Calculated properties

At the AM05 level, the (10-10) surface of LuCuIn in P-62m (12.6 Å film) (remark: doubtful: it includes the strain energy of another functional's geometry) shows a surface energy of 1.69 J/m².